crystal & case & functional & remark & result \\
\hline
gaseous MoO3 & name: molybdenum trioxide & CCSD(T)//ωB97X-D3(BJ) & not checked against measurements; spin-contaminated & vertical ionization energy 11.51 eV \\
gaseous TiMeF & name: fluoro(methyl)titanium & ωB97M-V//ωB97X-D3(BJ) & not checked against measurements & vertical ionization energy 7.39 eV; adiabatic ionisation potential (AIP) 7.19 eV; electron affinity (vertical) 0.67 eV; adiabatic EA 0.73 eV; vertical detachment energy of the anion 0.73 eV \\
gaseous IrOCl & name: chlorooxoiridium & B2GP-PLYP-D3(BJ)//ωB97X-D3(BJ) & not checked against measurements; spin-contaminated & vertical ionization energy 10.39 eV; adiabatic ionisation potential (AIP) 10.20 eV \\
gaseous RuH2F2 & name: difluorodihydridoruthenium & CCSD(T)//ωB97X-D3(BJ) & not checked against measurements & vertical ionization energy 10.88 eV; IE_ad (rearranged cation structure) 9.05 eV; electron affinity (vertical) 1.49 eV; adiabatic EA 1.98 eV; vertical detachment energy of the anion 2.46 eV \\